First-principles data

alpha-aluminum(III) oxide, point defect Pt_i, charge -1, spin 1/2, about C1 symmetry, nucleus: O with 3 Al at 1.77 to 1.95 Å, 2.68 Å from the atom with the most spin | HSE (remark: this charge is never the stable one) | net p spin on the atom (in its PAW sphere): 0.013 electrons
gaseous Zn(dmae)2, name: bis(2-dimethylaminoethoxo)zinc | G0W0@ωB97X-D3(BJ)//ωB97X-D3(BJ) (remark: not checked against measurements) | binding energy of occupied level 2 (counted from the highest, with levels of like energy grouped): 8.5 eV | binding energy of occupied level 3 (counted from the highest, with levels of like energy grouped): 9.0 eV | binding energy of occupied level 4 (counted from the highest, with levels of like energy grouped): 9.8 eV | binding energy of occupied level 5 (counted from the highest, with levels of like energy grouped): 10.3 eV | binding energy of occupied level 6 (counted from the highest, with levels of like energy grouped): 12.7 eV | binding energy of occupied level 7 (counted from the highest, with levels of like energy grouped): 12.7 eV
loss of one H atom from adsorbed Ir(CH2CHCH2)(CO)3 to the Ir(211) surface, leaving Ir(CH2CHCH)(CO)3* and H*, at a hydrogen precoverage of 5.5 atoms per nm², 1.82 nm² of surface per periodic cell | harmonic transition-state theory on r2SCAN+rVV10//rev-vdW-DF2 (remark: the same calculation in rev-vdW-DF2 missed its lab check on clean surfaces' barriers; may be too fast, as any rise to the separated fragments isn't counted) | log10 of the reaction probability per collision from the gas (300 °C, if the layer doesn't block it): 0.0
reaction Al(CH3)2Cl* → Al(CH3)2* + Cl* on Al-terminated RuAl(100) precovered with 1.9 chd per nm², 1.61 nm² cell, chd: 1,3-cyclohexadiene | optB88-vdW//rev-vdW-DF2 (remark: the same calculation in rev-vdW-DF2 missed its lab check on clean surfaces' barriers) | activation barrier from the adsorbed reactant: 0.53 eV | energy of the transition state relative to the gas-phase reactant: -1.34 eV
chlorinated m-HfO2(-111), Cl areal density 9.2 × 10¹⁴ cm⁻², reaction Hf(CNCH3)* + CNCH3(g) → Hf(CNCH3)2* at a top Hf atom (originally bonded to 4 O and 3 Cl), simulation cell with a 1.31 nm² cross-section parallel to the surface | r2SCAN+rVV10 (remark: not checked against measurements; a state may be metastable; includes the strain of a crowded layer; may include a rearrangement of the surface) | reaction energy of the ligand's uptake: -0.85 eV
reaction CHOH* → CH* + OH* on Si/Ti-terminated C54-TiSi2(131) (axes a < b < c) | optB88-vdW//rev-vdW-DF2 (remark: not checked against measurements) | reaction energy (each species adsorbed separately): -1.81 eV
rhombohedral YOF (R-3m), Fe on Y's site | HSE (remark: this method missed its lab check) | lowest stable charge: -2 e
amorphous Si:H at 10 at.% H concentration (cell composition H12Si108), reaction Si-Si + H2S → Si-SH + H-Si of one molecule with one Si-Si bond, at one typical 2.29 Å bond, attacked Si bonded to 1 H and 3 Si, leaving Si bonded to 4 Si at 103°, 113° and 123° to the bond | r2SCAN+rVV10 (remark: barely checked against measurements; a learned potential made the glass; some cells of the glass have a lower form; probably about 0.2 eV too low, to judge by coupled cluster on molecules; the attacked bond doesn't fully break) | transition-state energy (relative to the free gas and the empty glass): 1.75 eV
reaction Pt(CH3)2(CO)2* → Pt(CH3)(CO)2* + CH3* on Si-terminated PtSi(011) (axes b < a < c) precovered with 5.7 Cl per nm², 1.58 nm² of surface per periodic cell | RPBE//rev-vdW-DF2 | energy of the transition state relative to the gas-phase reactant: 3.52 eV
SiH3Cl on MnP-type RhSi(011) (axes b < a < c), Si termination, precovered with 20.2 Rh per nm², 1.58 nm² of surface per periodic cell | rev-vdW-DF2 (remark: this method missed its lab check on clean surfaces; an adsorbed state may be short-lived; it may split as it lands) | adsorption energy (negative if bound): -0.67 eV
isolated Pt(ads) on biaxially strained Co(0001) (ε = −1.5%, compressive) | RPBE | distance to the nearest Co atom (at its lowest site): 2.43 Å | height above the clean surface's outermost atom (at its lowest site): 1.97 Å | Bader charge (at its lowest site): -0.48 e | magnitude of its Hirshfeld spin moment (at its lowest site): 0.57 μB | energy in the hcp hollow less that in the fcc hollow: -0.116 eV
H loss from Si3H8* to give SiH3SiH2SiH2* and H* on the Si-terminated (111) facet of NiSi2 already carrying 15.6 Ni adatoms per nm², 1.15 nm² of surface per periodic cell | RPBE//rev-vdW-DF2 (remark: it binds differently on the clean surface) | energy of the transition state less that on the clean surface, both relative to the gas: -2.71 eV
amorphous In-Ga oxide (In:Ga = 1:1), O atom (bonded to 3 Ga at 1.84 to 1.94 Å), defect-free, quenched sample 8 | r²SCAN (remark: such values missed their lab check; a learned potential made the glass) | quadrupole coupling C_Q of ¹⁷O: 4.69 MHz | field-gradient asymmetry η: 0.69
aqueous scission of the Si-Si bond in Si(OH)2-Si by water, assisted by NH3, on the edge of a 10-atom silicon cage terminated with H, a cluster model of Si (100), 3 additional explicit water molecules, 1 M etchant, associative mechanism | PBE0-D3(BJ)/SMD//B3LYP-D4 (remark: this method missed its lab check) | Gibbs energy barrier at 25 °C (largest rise from the reactants or any minimum reached first): 44.9 kJ/mol | log10 of the Eyring rate per bond in s⁻¹ (25 °C, 1 mol/L of etchant): 4.9
SiMe3Cl adsorbed on TiN(111), with a full layer of F in the places of the next N, coverage 1.08 per nm², intact | vdW-DF2 (remark: not checked against measurements; an idealized termination; at best metastable, as a reacted form is lower in r2SCAN+rVV10) | adsorption energy (negative if bound): -0.36 eV
solid NiF2 (P42/mnm), etch reaction NiF2(s) + 2 HCOOH(g) → Ni(HCOO)2(g) + 2 HF(g) | RPBE//r2SCAN+rVV10 (remark: only r2SCAN+rVV10 has a lab check's verdict; another spin state is close in energy) | overall reaction energy per atom removed: 1.25 eV
Cl dopant at the O site of amorphous In-Zn-O with cation ratio In:Zn = 2:1, at the oxygen position bound to indium at 2.11, 2.14 and 2.16 Å and to zinc at 2.39 Å before defect formation | HSE06 (relaxed in HSE06) (remark: a learned potential made the glass; not checked against measurements; one site in one model) | Fermi level, counted upwards from the conduction band minimum, at which the ion takes two electrons and parts into a neutral O vacancy and a distant ion (charge +1): 0.91 eV
reactant complex of the gas-phase abstraction Pt(CH3)2(cod) + NH2 → Pt(cyclo[CH2CH2CHCHCH2CHCHCH])(CH3)2 + NH3, doublet; cod: 1,5-cyclooctadiene | ωB97X-D3(BJ) | entropy at 298 K and 1 bar relative to the separated reactants: -141.9 J/(mol K) | Pt-N distance (additional bond between the two reactants): 2.23 Å | Pt-N Mayer bond order (additional bond between the two reactants): 0.71 | total Hirshfeld charge on the first reactant's atoms: 0.18 e | net spin population on the first reactant's atoms: 0.56
ordered In0.125Al0.875N (Cm, no. 8), point defect B_In, alloy with ordered site occupancies | r2SCAN with HSE06 band edges + a polaron self-interaction correction (remark: such peaks were too low in GaN) | emission peak if radiative (electron capture at charge +1): 2.45 eV
amorphous oxide with a metal composition of In:Ga:Zn = 4:1:1, O atom (bonded to 1 In, 1 Ga and 1 Zn at 1.85 to 2.17 Å), no defects, quench #6 | r²SCAN (remark: such values missed their lab check; a learned potential made the glass) | quadrupole coupling C_Q of ¹⁷O: 2.60 MHz | field-gradient asymmetry η: 0.68
gas-phase abstraction ScCp2Cl + CH3 → ScCp2 + CH3Cl | transition-state theory with Eckart tunneling on r2SCAN-D4//ωB97X-D3(BJ) (remark: not checked against measurements) | log10 of the rate constant in cm³ molecule⁻¹ s⁻¹ (100 °C, high-pressure limit): -30.5 | log10 of the rate constant in cm³ molecule⁻¹ s⁻¹ (200 °C, high-pressure limit): -26.0 | log10 of the rate constant in cm³ molecule⁻¹ s⁻¹ (300 °C, high-pressure limit): -23.1 | log10 of the rate constant in cm³ molecule⁻¹ s⁻¹ (400 °C, high-pressure limit): -21.2
amorphous oxide of Ga and Zn in the atomic ratio 1:1, Ga atom (bonded to 5 O; 3.48 Å from the defect) at interstitial H (charge -1; as H on metal; nearest metals Ga at 1.5 Å, Zn at 2.8 Å, Zn at 2.9 Å, Ga at 3.1 Å and Ga at 3.2 Å) | r²SCAN (remark: not checked against measurements; a learned potential made the glass; usually not the lowest form at this charge; without the cell's charged background, about 0.2 eV higher per unit of positive charge; with the core hole its sign may differ) | initial-state Ga 1s binding-energy shift (relative to its element's mean in the defect-free film): -0.28 eV | initial-state Ga 1s binding-energy shift (relative to the same atom without the defect): 0.00 eV
gas-phase ligand exchange Ru(acac)2(CO)2 + Al(CH3)3 → Ru(acac)(CH3)(CO)2 + Al(acac)(CH3)2, acac: acetylacetonate | ωB97X-D3(BJ) (ωB97X-V for some structures) | activation entropy at 298 K and 1 bar (from separated reactants, singlet path): -197.1 J/(mol K) | zero-point contribution to the activation enthalpy (from separated reactants, singlet path): 0.9 kJ/mol
Si(111), with one OH on each top Si atom, after replacing 5.2 OH per nm² by Cl, reaction OH(surface) + HCl(g) → Cl(surface) + H2O(g), 1.15 nm² cell | RPBE//r2SCAN+rVV10 (remark: r2SCAN+rVV10 missed its lab check on metals) | mean reaction energy (from zero up to this coverage): -0.11 eV | mean reaction energy (from 2.6 per nm² up to this coverage): -0.07 eV
amorphous In-Ga-Zn oxide (In:Ga:Zn = 3:2:1), O atom (bonded to 2 Ga and 1 Zn; 3.82 Å from the defect) at an O vacancy (charge 0; the missing O was bonded to 3 In and 1 Zn; nearest metals In at 1.9 Å, Zn at 1.9 Å, In at 2.1 Å, In at 3.2 Å and Zn at 3.5 Å) | r²SCAN (remark: such values missed their lab check; a learned potential made the glass; it may ionize in a larger cell) | quadrupole coupling C_Q of ¹⁷O: 5.02 MHz | field-gradient asymmetry η: 0.63
beta-Si3N4 (P63/m), Hf on Si's site next to Mg on Si's site, charge -1, spin 1/2, about Cs symmetry, nucleus: Mg with 4 N at 1.90 to 2.01 Å, part of the defect, 2.01 Å from the atom with the most spin | DD-PBE0 on HSE06 geometries (remark: the sign means little, as η is near 1) | quadrupole coupling eQVzz/h of ²⁵Mg: 13.7 MHz
F on O's site in amorphous InGaZnO4 | HSE (remark: a learned potential made the glass; not checked against measurements; a lower hop is often missed; one hop doesn't show how mobile it is; the sites that gave a value needn't be typical) | standard deviation over sites of the lowest single-hop barrier (charge +1, F moves to another place): 0.50 eV
amorphous oxide of Ga and Zn in the atomic ratio 1:2, Ga atom (bonded to 4 O; 2.70 Å from the defect) at interstitial H (charge -1; as H on metal; nearest metals Zn at 1.7 Å, Ga at 1.7 Å, Ga at 2.7 Å, Zn at 2.8 Å and Zn at 3.1 Å) | r²SCAN (remark: not checked against measurements; a learned potential made the glass; usually not the lowest form at this charge; without the cell's charged background, about 0.2 eV higher per unit of positive charge; with the core hole its sign may differ) | initial-state Ga 1s binding-energy shift (relative to its element's mean in the defect-free film): 0.20 eV | initial-state Ga 1s binding-energy shift (relative to the same atom without the defect): -0.08 eV
Si–Si bond oxidation in SiH2(SiH3)-SiH3 (Si cluster model) by aqueous HO2⁻, 1 M etchant, +2 explicit H2O, multi-step oxidation | DLPNO-CCSD(T)/CBS//B3LYP-D4 plus ωB97M-V/SMD solvation (remark: this method missed its lab check) | Gibbs energy barrier at 25 °C (largest rise from the reactants or any minimum reached first): 49.3 kJ/mol | log10 of the Eyring rate per bond in s⁻¹ (25 °C, 1 mol/L of etchant): 4.2
alpha-gallium mononitride, (Cd_Ga–F_N) defect complex, charge +1, Cs symmetry, atom: the defect's F, with 3 Ga and 1 Cd as neighbours | PBEsol at r2SCAN's lattice | single-atom (Einstein) wavenumber (stiffest axis, with all other atoms held): 269 cm-1
4H-carborundum, (Mg_Si–O_C) defect complex, 4H polytype, charge 0, on the Si site with 4 C at 1.88 to 1.89 Å and the C site with 4 Si at 1.88 to 1.90 Å, atom: C with 3 Si at 1.80 to 1.82 Å and 1 Mg at 2.06 Å, 2.1 Å from the defect | PBEsol ΔSCF on r2SCAN geometries (remark: such values missed their lab check) | core-level C 1s binding-energy shift (relative to the same site in the perfect crystal): -1.17 eV | core-level C 1s binding-energy shift (relative to the mean over C's sites in the perfect crystal): -1.20 eV
magnesium aluminium oxide spinel (Fd-3m, no. 227), point defect Ca_Al | HSE (remark: a lower state may be missing; not checked against measurements) | emission width at 300 K (electron capture at charge 0): 0.72 eV